* Pb4Cd2Se5Te [P-3m1], (10-10) surface, 3.7 Å film: PBEsol E_surf 0.42 J/m2
* Sc2InAlN4(110) [P4/mmm, no. 123], 11.1 Å film: PBEsol E_surf 0.99 J/m2
* monoclinic nickel tungstate(110), 3.5 Å film: MACE-MPA-0 (machine-learned potential) (remark: not the ground state) E_surf 0.99 J/m2
* Fe3Pd5(110) [P4/mmm, no. 123], 7.6 Å film: HSE06 (remark: doubtful: it includes the strain energy of another functional's geometry) E_surf 1.49 J/m2
* VPt7 [I4/mmm], (100) surface, 7.8 Å film: PBEsol E_surf 2.34 J/m2
* HfWO4(100) [P4/nmm, no. 129], 7.1 Å film: PET-OMat-S (machine-learned potential) (remark: doubtful: the cells may differ in a second way, such as a distortion that only some of them made, so their differences needn't come from the stated change) E_surf 1.39 J/m2
* Nb3TiC2Ge2(11-20) [P3m1, no. 156], 6.3 Å film: HSE12s (remark: doubtful: it includes the strain energy of another functional's geometry) E_surf 2.45 J/m2
* ordered Mg0.4Zn0.6S(100) [I-4m2, no. 119], 7.7 Å film: PBEsol E_surf 0.55 J/m2
* ScInZnSe3(110) [Cmcm, no. 63], 3.7 Å film: HSE06 E_surf 0.48 J/m2
* In2Al3PAs4(010) [Cm, no. 8], 6.1 Å film: r2SCAN+SOC (remark: doubtful: it includes the strain energy of another functional's geometry) E_surf 0.80 J/m2
* ScIrBi(110) [F-43m, no. 216], 6.8 Å film: r²SCAN E_surf 1.19 J/m2
* cadmium selenide(001) [P42/mnm, no. 136], 4.3 Å film: HSEsol (remark: doubtful: it includes the strain energy of another functional's geometry) E_surf 0.34 J/m2
* Y4SiAs2Se [I-4m2], (100) surface, 14.3 Å film: SOGGA (remark: doubtful: it includes the strain energy of another functional's geometry) E_surf 0.83 J/m2
* Ti5GaSb2(101) [I4/mcm, no. 140], 11.5 Å film: PBEsol E_surf 1.79 J/m2
* Ti2Rh3Cu(10-10) [P-3m1, no. 164], 7.4 Å film: HSE06 (remark: doubtful: it includes the strain energy of another functional's geometry) E_surf 2.43 J/m2
* rock salt neptunium nitride(001), 4.8 Å film: HSE06 (remark: doubtful: it includes the strain energy of another functional's geometry) E_surf 0.82 J/m2
* MgWRh2(110) [P4/mmm, no. 123], 8.1 Å film: HSE06 (remark: doubtful: it includes the strain energy of another functional's geometry) E_surf 2.06 J/m2
* CdHg2STe2(100) [Imm2, no. 44], 8.9 Å film: PET-OMat-S (machine-learned potential) E_surf 0.13 J/m2
* CaTiF6 [Fm-3m], (001) surface, 12.3 Å film: PBEsol E_surf 0.29 J/m2
* LaRhGe [P63/mmc], (11-20) surface, 8.5 Å film: HSE06 (remark: doubtful: it includes the strain energy of another functional's geometry) E_surf 1.18 J/m2
* AuNi3Sn3(010) [Cm, no. 8], 10.0 Å film: r²SCAN E_surf 1.23 J/m2
* NiCuAl2 [P4/mmm], (110) surface, 6.1 Å film: r²SCAN E_surf 1.47 J/m2
* MgZn2O3 [P-3m1], (10-10) surface, 10.4 Å film: r2SCAN+D3(BJ) E_surf 2.96 J/m2
* InAlSe2 [C2/c], (001) surface, 22.1 Å film: HSE06 E_surf 0.40 J/m2
* Hg3STe2(100) [Imm2, no. 44], 8.9 Å film: vdW-DF-cx (remark: doubtful: it includes the strain energy of another functional's geometry) E_surf 0.25 J/m2
* MgZr2 [C2/m], (10-11) surface, 5.5 Å film: EAM (force field) (remark: doubtful) E_surf 1.26 J/m2
* K2MgSnTe4(100) [I-42m, no. 121], 12.8 Å film: PBEsol E_surf 0.21 J/m2
* HfMoSb4(010) [Cm, no. 8], 3.6 Å film: PBEsol E_surf 1.12 J/m2
* orthorhombic platinum monogermanide(110), 7.8 Å film: HSE06 (remark: doubtful: it includes the strain energy of another functional's geometry) E_surf 1.37 J/m2
* Mg2Sc6N [Fm-3m], (111) surface, 15.7 Å film: HSE06 (remark: doubtful: it includes the strain energy of another functional's geometry) E_surf 1.25 J/m2
* Li5ReN4(010) [Pmmn, no. 59], 6.7 Å film: PBEsol E_surf 0.98 J/m2
* strontium orthosilicate(001) [Fddd, no. 70], 12.9 Å film: PBEsol+D3(BJ) (remark: doubtful: it includes the strain energy of another functional's geometry) E_surf 1.10 J/m2